Calculated properties

* iron niobium selenide (FeNbSe<sub>4</sub>), 2D form: r2SCAN work function 5.0 eV
* germanium, 2D form: RPBE (remark: doubtful) work function 4.7 eV
* MoSSe, 2D form: PBE (remark: doubtful) work function 4.4 eV
* zirconium(IV) telluride, 2D form, in-plane strain: +6%, biaxial: LDA work function 5.1 eV
* VSSe, sheet: PBE work function 5.2 eV
* zirconium tin selenide (ZrSnSe<sub>4</sub>), 2D form: r2SCAN work function 6.0 eV
* tungsten(IV) sulfide, 2D form: revPBE work function 5.5 eV
* hafnium tin selenide (HfSnSe<sub>4</sub>), 2D form: HSE03 (remark: doubtful: the step to a band edge, which was taken from another method's bands, may not hold here) work function 6.1 eV
* carbon, 2D form, uniaxial ΔL/L<sub>0</sub> = -1% along the in-plane direction orthogonal to a shortest lattice vector: PBE work function 4.4 eV
* MoSe<sub>2</sub>Te<sub>2</sub>Ti, 2D form, in the WMoSe<sub>2</sub>Te<sub>2</sub> lattice: PBEsol work function 4.6 eV
* niobium molybdenum sulfide (NbMoS<sub>4</sub>), 2D form, uniaxial ΔL/L<sub>0</sub> = +3% along the in-plane direction orthogonal to a shortest lattice vector: PW91 work function 6.1 eV
* vanadium niobium selenide (VNbSe<sub>4</sub>), 2D form, in the VNbS<sub>4</sub> lattice: PBE work function 5.4 eV
* gold indium selenide (AuInSe<sub>2</sub>), 2D form: PBE (remark: doubtful) work function 4.6 eV
* palladium tantalum sulfide (PdTa<sub>2</sub>S<sub>5</sub>), 2D form: PBEsol work function 5.6 eV
* ZnIn2S4, sheet: PBE+D3(BJ) (remark: doubtful) work function 6.5 eV
* Ge<sub>2</sub>P<sub>2</sub>Te, 2D form, in-plane strain: -1.2%, biaxial: PBEsol work function 5.0 eV
* cadmium monoxide, 2D form: LDA work function 4.7 eV
* GeSc<sub>2</sub>Se<sub>2</sub>Te<sub>2</sub>, 2D form, in-plane strain: -1%, biaxial: r2SCAN (remark: doubtful) work function 5.2 eV
* moly disulfide, 2D form, in-plane strain: -0.5%, biaxial: HSE06 work function 6.0 eV
* FeI2, sheet, -2.4% biaxial strain in its plane: RPBE work function 4.7 eV
* PtSTe, 2D form: HSE06 (remark: doubtful: this k-mesh is coarse for a metal) work function 4.0 eV
* molybdenum zirconium selenide (MoZrSe<sub>4</sub>), 2D form: rev-vdW-DF2 work function 5.8 eV
* ordered TaTe<sub>1.5</sub>S<sub>0.5</sub>, 2D form, in the Mo<sub>2</sub>Te<sub>3</sub>S lattice: PBEsol (remark: doubtful) work function 5.0 eV
* titanium vanadium tin sulfide (TiVSnS<sub>6</sub>), 2D form, in-plane strain: -2%, biaxial: PBEsol work function 5.8 eV
* copper tin oxide (CuSnO<sub>2</sub>), 2D form: PBEsol (remark: doubtful) work function 5.2 eV
* TiSeTe, sheet, -1% uniaxial strain along a shortest lattice vector: LDA (remark: doubtful) work function 5.2 eV
* HfS<sub>2</sub>Se<sub>2</sub>Sn, 2D form: PBEsol (remark: doubtful) work function 5.9 eV
* tantalum molybdenum selenide (TaMoSe<sub>4</sub>), 2D form, uniaxial ΔL/L<sub>0</sub> = +3% along the in-plane direction orthogonal to a shortest lattice vector: rev-vdW-DF2 work function 5.7 eV
* HfSe<sub>2</sub>Te<sub>2</sub>Ti, 2D form, uniaxial ΔL/L<sub>0</sub> = +1.2% along the in-plane direction orthogonal to a shortest lattice vector: PBE work function 5.0 eV
* PbSe<sub>2</sub>SiTe, 2D form: HSE06 (remark: doubtful: this k-mesh is coarse for a metal) work function 6.2 eV
* hafnium tin sulfide (HfSnS<sub>4</sub>), 2D form, in the TiSnS<sub>4</sub> lattice: LDA (remark: doubtful) work function 6.5 eV
* ordered MoSe<sub>0.5</sub>Te<sub>1.5</sub>, 2D form, in-plane strain: +0.75%, biaxial: PBE+D3(BJ) (remark: doubtful) work function 4.4 eV